Computed values

With ωB97M-V//r2SCAN+rVV10, we obtain for bis(ethylcyclopentadienyl)ruthenium adsorbed on a full inhibitor layer of 3-hexyne (bound by hexyne + H* → C6H11*; 3.0 per nm²), less one molecule per cell, on m-ZrO2(-111) hydroxylated with 4.5 bridging OH nm⁻² (in-plane cell area 1.33 nm²) (remark: not checked against measurements; the reference layer relaxed to a lower form) a molecular E_ads, negative for exothermic adsorption of -0.97 eV.
Calculations on the gas-phase reaction AlH2Br → AlH2 + Br with a collision-limit estimate on PBE0-D3(BJ) with Lindemann falloff (remark: not checked against measurements) yield a lg(k_upper / s⁻¹) at 300 °C, 100 Pa of N2 of -25.8.
Calculations on the gas-phase ion-pair formation e⁻ + HfCl3(NH3) → HfCl3⁻ + NH3⁺ + e⁻ with PBE0-D3(BJ)//ωB97X-D3(BJ) (remark: not checked against measurements) yield an Eth (thermochemical, 0 K) of 9.83 eV.
With rev-vdW-DF2, we obtain for a cluster of 5 Al atoms on adsorbate-free Ge(100) in the p(2×2) buckled-dimer reconstruction (putative global minimum, unreacted with the surface) (remark: the same calculation in r2SCAN+rVV10 missed its lab check; a much lower form may have been missed; rests on an intact structure that is metastable against reacting with the surface; the flat form isn't level) a cluster binding energy per atom vs. separated adatoms on the surface (positive = bound) of 0.57 eV, an excess energy per atom relative to the bulk metal of 0.15 eV, a cluster binding energy per atom with respect to atoms in vacuum (> 0 if bound) of 3.20 eV and a binding energy relative to separate adsorbed clusters of 3 and 2 atoms (positive if bound) of -0.01 eV.
Calculations on a surface Ru atom (bonded to 6 Al and 4 Ru, and to C of the adsorbate; 0.1 Å above the adsorbate-free surface's top heavy atom; one of 2 alike) beside reacted InMe3 (split into CH3In (on Al and Ru) and 2 × CH3 (on Al and Ru)) on clean RuAl(110) surface (coverage 1.00 × 10¹⁴ cm⁻²) with RPBE ΔSCF on r2SCAN+rVV10 geometries (remark: its lab check passed, but had no case like this; its calibration, in a metal, may not carry over; other products may be lower) yield a Ru 3d5/2 binding energy (referenced to the Fermi level, calibrated to one measured line) of 278.82 eV.
Calculations on the reaction GeH4(g) → GeH3* + H* (dissociative adsorption) at the two atoms of the upper terrace's last dimer (bare Si and bare Si) on 2×1-reconstructed Si(001) with rebonded SB steps, otherwise H-terminated (in-plane supercell area 4.73 nm²) with transition-state theory on HSE06-D3(BJ)//r2SCAN+rVV10 (remark: r2SCAN+rVV10 missed its lab check on barriers) yield a log10 of the rate constant in s⁻¹ from the adsorbed state at 800 °C of 10.9.
With ωB97M-V//ωB97X-D3(BJ), we obtain for the gas-phase dissociation Rh(NH2)(OAc)2⁺ → Rh(NH2)(OAc) + OAc⁺ (rearranged) (remark: not checked against measurements) a 0 K dissociation energy of 2.83 eV.
With B3LYP-D4/C-PCM, we obtain for the first transition state in the aqueous oxidation of the In-As bond of InCl2(H2O)-AsH2 (a cluster model of InAs) by H2O2 (3 further explicit waters, etchant at 1 mol/L, multistep oxidation; at this point: As-O forms, O-O breaks and 3 H transfers) an In–As(leaving group) distance of 2.592 Å and an imag. freq. (abs. value) of 542 1/cm.
Calculations on iPrOH adsorbed on fluorinated monoclinic HfO2(-111), with 18.3 F per nm² (0.76 intact molecules per nm²) with r2SCAN+rVV10 (remark: the surface is metastable, as it has a lower form; a bond of the surface opens) yield a sum of the net atomic Bader charges over the adsorbate of 0.11 e and an adsorption-induced change in vacuum level, ΔE_vac of -0.69 eV.
Calculations on the reaction CH2CH* → C2H2* + H* on Al/Rh-terminated RhAl(110) with harmonic transition-state theory on rev-vdW-DF2 (remark: this method missed its lab check on barriers) yield a log10(k1/s⁻¹), forward step, T = 200 °C of 6.7, a log10(k1/s⁻¹), forward step, T = 300 °C of 7.8, a log10(k1/s⁻¹), forward step, T = 400 °C of 8.6 and a base-10 logarithm of the per-site reverse rate constant in s⁻¹ at 300 °C and unit coverages of 3.4.
Calculations on Ru interstitial in a-Ta39Al14N47 (relaxed from the largest voids, site-averaged) with r2SCAN (remark: this method missed its lab check; a learned potential made the glass; single hops understate the barrier to diffusion) yield a lowest hopping barrier (single jump) of 1.20 eV and an E_sol at the TS of the minimum-barrier hop (vs. bulk Ru) of 2.79 eV.
With transition-state theory on rev-vdW-DF2//r2SCAN+rVV10, we obtain for MoO2Cl2 adsorbed on a full inhibitor layer of benzenethiol (bound by PhSH + NH2* → C6H5S* + NH3; 3.4 per nm²), less one molecule per cell, on amorphous Si3N4 with 4.3 NH2 and 4.3 NH per nm² (1.16 nm² cell, gas at 10 Pa) (remark: not checked against measurements; one patch of a glass that a learned potential made; the slab has a lower form; with estimated vibrations) a log10 of the equilibrium fractional coverage by the intact molecule at 400 °C, ignoring reactions of -6.4.
Calculations on wurtzite Al0.67Sc0.33N with Zn on 12.5% of the cation sites and compensating vacancies on 4.17% of the N sites (stress-free, one quasi-random Al26Sc16Zn6N46 cell, lowest unconstrained path found for polarization reversal in 48 formula units) with r2SCAN (remark: not checked against measurements) yield a ferroelectric switching barrier of 44.1 meV per formula unit.
Calculations on the As_Al defect in aluminum antimonide (AlSb) (electrically neutral) with r2SCAN yield an on-site force constant of As along the softest direction of 6.8 eV/Å², an on-site force constant of As along the intermediate principal axis of 6.9 eV/Å² and a maximum principal value of the onsite force-constant tensor Φii of the arsenic atom of 7.2 eV/Å².
With r2SCAN+rVV10//rev-vdW-DF2, we obtain for the reaction Si2H6* + Cl* → SiH3SiH2* + HCl* on Si-terminated C49-TiSi2(021) (axes a < c < b) (remark: not checked against measurements) a reaction energy for separately adsorbed reactants and products of 0.48 eV.
Calculations on an In atom (with a share of the trapped electrons; neighbours O at 2.10, 2.23, 2.25, 2.36 and 2.44 Å; nearest metal In at 2.79 Å; 5.1 Å from the defect) at interstitial H (charge -1; as a hydroxyl; nearest metals Zn at 2.4 Å, Ga at 2.5 Å, Ga at 2.5 Å, In at 2.7 Å and Zn at 3.2 Å) in glassy InGaZnO4 with LAK ΔSCF on r2SCAN geometries (remark: not checked against measurements; a learned potential made the glass; metals trap two of the electrons, and in HSE06 such forms are almost never as stable as charge +1; includes a lasting rearrangement of the glass; without the cell's charged background, about 0.2 eV higher per unit of positive charge) yield an In 3d BE shift vs. mean In BE of the defect-free film of -0.36 eV.
Calculations on an In atom (bonded to 6 O; 3.86 Å from the defect) at interstitial H (charge -1; as H on metal; nearest metals In at 1.9 Å, In at 2.0 Å, Zn at 2.5 Å, Ga at 2.7 Å and Zn at 3.1 Å) in In-Ga-Zn oxide (amorphous, 2:2:1 metal atomic ratio) with LAK on r2SCAN geometries (remark: such values missed their lab check, which had only other elements; a learned potential made the glass; usually not the lowest form at this charge; includes a lasting rearrangement of the glass) yield a C_Q(¹¹⁵In) of -170 MHz.
Calculations on the gas-phase reaction AlF3(OMe2) → AlF3 + Me2O with ωB97M(2)//PBE0-D3(BJ) (remark: this method missed its lab check) yield a bond dissociation enthalpy at 298 K of 146.9 kJ mol⁻¹.
Calculations on the reaction CoCp(CO)2* + H* → Co(CO)2* + CpH* on Co/Si-terminated CoSi(100) with rev-vdW-DF2 (remark: this method puts whole depositions too far uphill) yield a reaction energy for separately adsorbed reactants and products of -0.60 eV.
Calculations on B_C–H_i in 4H-silicon carbide (4H polytype, charge 0, on the C site with 4 Si at 1.89 Å, atom: B with 1 H at 1.18 Å and 4 Si at 1.94 to 2.03 Å, part of the defect) with HSE06 ΔSCF on r2SCAN geometries (remark: such values missed their lab check, which had only other elements) yield a B 1s core-level binding energy shift relative to substitutional B on the Si site in charge state -1 of -2.09 eV.
Calculations on the Rb–Hf pair (neutral atoms, isolated) (lowest electronic state found, unrestricted calculation) with scalar-relativistic PBE0 (remark: unlike r2SCAN's) yield a net number of unpaired spins at a separation of 0.5 Å of 1.
Calculations on gaseous RhF3 (p = 10 Pa, p(N2) = 100 Pa) with unimolecular rate theory on CCSD(T)//PBE0-D3(BJ) (remark: the same calculation in ωB97M-V missed its lab check on main-group rates; the program warned about an electronic state) yield a lg(k_upper / s⁻¹) at 100 °C, one-step unimolecular decomposition, sum over channels of -16.2, a lg(k_upper / s⁻¹) at 200 °C, one-step unimolecular decomposition, sum over channels of -10.4, a lg(k_upper / s⁻¹) at 300 °C, one-step unimolecular decomposition, sum over channels of -6.7, a lg(k_upper / s⁻¹) at 400 °C, one-step unimolecular decomposition, sum over channels of -4.1 and a lower bound on the temperature at which the total one-step unimolecular decomposition rate reaches 0.01 s⁻¹ of 520 °C.
With r2SCAN+rVV10, we obtain for tetragonal Hf0.5Zr0.5O2:Gd,Ta (P42/nmc, 3.12% Gd and 3.12% Ta relative to all cations) (stress-free, Hf15Zr15GdTaO64 SQS supercell, one configuration) a ρ of 8.387 g/cm3.
With r2SCAN+rVV10 on rescaled rev-vdW-DF2 geometries, we obtain for Cu in place of one Si atom 4.4 Å below the Si-terminated tetragonal WSi2(112) surface (remark: the same calculation in rev-vdW-DF2 missed its lab check on pure metals) a ΔE_sub (Cu from Cu(s), Si to Si(s)) of 1.61 eV.